First-principles data

At the PBEsol level, the band of the bend of CH bonded to two C and Hf (mixed with the C-C stretch of CH bonded to two C and Hf; the highest in wavenumber of 6 such; 4 modes per cell) at the reacting site after the step O-H* + HfCp2Cl2 → O-Hf(C5H5)2Cl* + HCl on HfO2(-111) (monoclinic, hydroxylated, terminal OH 2.3/nm², bridging OH 2.3/nm²) (slab model with a cell area of 1.3 nm²) (remark: such values missed their lab check in r2SCAN+rVV10; the product may have lower forms) shows an intensity-weighted harmonic frequency ΣI_iω_i/ΣI_i of 1432 cm⁻¹.

At the rev-vdW-DF2 level, H2O2 adsorbed on Mo(110) precovered with 8.9 Cl per nm² (1.12 nm² cell) (remark: an adsorbed state may be short-lived; only a state on top of the layer, and a chemisorbed one may have been missed) shows a total net Bader charge summed over the adsorbate atoms of -0.02 e, an adsorbate-induced work function change of 0.16 eV and an ω_max of the adsorbate (harmonic) of 3599 cm⁻¹.

According to ωB97M-V/SMD//B3LYP-D4, Si–N scission by H3PO4(aq) at SiF2-NH in cyclo-SiF2NH(SiH2NH) (Si3N4 cluster model) (3 additional explicit water molecules, 1 M etchant, associative mechanism) (remark: this method missed its lab check) has a ΔG of the reactant complex vs. separated reactants (25 °C) of 30.3 kJ mol⁻¹, a free energy of intermediate 1 (adduct) at 25 °C with respect to the separated reactants of 25.1 kJ mol⁻¹, a Gibbs free energy of TS2 (2 H transfers) relative to the separated reactants at 25 °C of 33.1 kJ mol⁻¹, a G_rel of intermediate 2 (adduct, 25 °C, reference: reactants at infinite separation) of -58.4 kJ mol⁻¹, a free energy of the third activated complex (H transfer) relative to the sum of the individual reactant free energies at 25 °C of -34.9 kJ mol⁻¹ and a relative Gibbs energy of intermediate 3 (adduct, 25 °C, separated reactants = 0) of -35.2 kJ mol⁻¹.

At the r2SCAN level, a Zn atom (bonded to 4 O; 3.71 Å from the defect) at an O vacancy (charge +2; the missing O was bonded to 2 Ga and 1 Zn; nearest metals Ga at 1.7 Å, Ga at 2.3 Å, Zn at 2.5 Å, Ga at 3.4 Å and Zn at 3.7 Å) in a-InGaZnO (In:Ga:Zn = 2:3:1) (remark: such values missed their lab check; a learned potential made the glass; includes a lasting rearrangement of the glass) shows a nuclear quadrupole coupling constant C_Q of ⁶⁷Zn of 33.0 MHz and an asymmetry parameter η of the electric field gradient tensor of 0.52.